With PW6B95-D3(BJ)//ωB97X-D3(BJ), we obtain for the gas-phase abstraction Ru(dmbd)(CO)3 + O → Ru(CH3C(CH2)C(CH2)CH2)(CO)3 + OH (dmbd: 2,3-dimethylbutadiene) (remark: the same calculation in ωB97M-V missed its lab check on activation energies; the saddle lies below the separated products) an enthalpic barrier at 298 K from infinitely separated reactants along the triplet reaction path of -82.6 kJ/mol.

Calculations on V_Al–Hf_Al in sapphire (Al2O3) (charge +2, spin 2, about C1 symmetry, nucleus: Al with 6 O at 1.82 to 1.95 Å, 1.95 Å from the atom with the most spin, mean of 2 alike) with r2SCAN on HSE06 geometries (remark: the ground state is unsure; the isotropic part lacks core polarization) yield an a_iso(²⁷Al) of -8.51 MHz and a ²⁷Al dipolar hyperfine coupling b (A_∥ = a_iso + 2b) of -0.30 MHz.

With r2SCAN meta-GGA, we obtain for an ordered alloy with Cu substituting for 1 of 8 Ti atoms in N1 Ti1 (Fm-3m, no. 225) (electrically neutral R3m cell of Ti7CuN8, tensile test along [100], fully relaxed apart from the imposed strain) (remark: the cell distorts with no load, and only one orientation of that was followed) a volumetric strain at a tensile strain of 9.4% of 5.3 % and a volumetric strain at a tensile strain of 10% of 5.6 %.

With r2SCAN-D4/SMD//B3LYP-D4, we obtain for the aqueous-phase hydrolysis of the Si-O linkage by water in the Si(OH)F2-OSiH3 cluster representing SiO2 (associative route in pure H₂O, 6 explicit waters in addition to the reactants) (remark: this method missed its lab check) a ΔG_PC relative to isolated reactants (T = 25 °C) of 7.7 kJ/mol.